DFT results

With hybrid DFT (HSE06), we obtain for orthorhombic AlBa2SbS2 in #62 a calculated energy band gap of 1.7 eV.

With RPBE, we obtain for the (1 1 0) NiRh$_{2}$ surface in Immm a RPBE adsorption energy of O of 0.51 eV, a ΔE_CO* (RPBE) of -1.66 eV and a ΔE(*O) − ΔE(*CO) (GGA-RPBE) of 2.17 eV.

Calculations on Zn$_{3}$GeO$_{2}$N$_{2}$ in Pmc2$_{1}$ with hybrid DFT (HSE06) yield a calculated minimum direct band gap of 2.44 eV, a calculated energy gap including spin-orbit interaction of 2.44 eV, a ρ$_{calc}$ of 5.88 g/cc and a decomposition energy ΔE$_{d}$ (compound minus competing phases) of 17 meV/atom.

Calculations on KLaAuAs in P4/mmm with r2SCAN+rVV10 yield a magnetic moment per atom of 0.0 μB per atom.

Calculations on the (1 0 0) C15 SrIr$_{2}$ surface with DFT (r2SCAN) yield a work function φ of 3.3 eV.

With DD-RSH-CAM with spin-orbit coupling, we obtain for GeNF in P-3m1 a calculated energy band gap of 3.1 eV.

Calculations on NaRh$_{3}$Ga$_{2}$ in P-3m1 with DFT (r2SCAN) yield a ρ$_{calc}$ of 9.32 g/cc, a decomposition energy ΔE$_{d}$ (compound minus competing phases) of 93 meV/atom, a cohesive energy of 4.26 eV/atom and a D(E$_{F}$) of 0.39 per eV per atom.

Calculations on CdP$_{2}$H in P2$_{1}$/c with DD-r2SCANH with spin-orbit coupling yield a DD-r2SCANH minimum direct gap minus fundamental gap of 0.21 eV.

Calculations on YTi$_{36}$Si$_{17}$N$_{18}$ in P-6m2 with DFT (r2SCAN) yield a volume of 12 Å^3/atom.

Calculations on Na$_{18}$LiSr$_{2}$Mg$_{19}$RhBi$_{19}$ in P1 with r2SCAN+rVV10 yield a ρ$_{calc}$ of 5.02 g/cc, a decomposition energy ΔE$_{d}$ (compound minus competing phases) of 49 meV/atom, a cohesive energy of 2.42 eV/atom and a D(E$_{F}$) of 0.04 per eV per atom.

With a calculation of effective masses (r2SCAN on HSE06's structure, without spin-orbit coupling), we obtain for Li$_{3}$Ga$_{2}$N$_{3}$ in P6$_{3}$mc (remark: or more) a hole effective mass in the heaviest direction of 50 m_0.

Calculations on CsBa3Ir6O19 in R3 with DFT (r2SCAN) yield a magnetic moment per atom of 0.0 μB per atom.

With r2SCAN+rVV10, we obtain for Cs$_{2}$BeI$_{4}$ in Pnma a volume of 43 Å^3/atom.

Calculations on CdIn$_{39}$Bi$_{39}$O in Pm with r2SCAN+rVV10 yield a compression modulus of 34 GPa.

Calculations on KCuTe in P63/mmc with an optimally tuned hybrid (PBE-based) yield a tuned percentage of short-range HF exchange of 40.5 % and a Wannier function spread (tuning orbital) of 3.11 Å².

With DFT (r2SCAN), we obtain for the (0 1 0) Co$_{3}$Ga$_{4}$ surface in Cmmm (slab: large) a ΔE_C* (r2SCAN) of 2.91 eV, a ΔE_O* (r2SCAN) of -0.16 eV and a r2SCAN-calculated ΔΔE_ads(C − O) of 3.08 eV.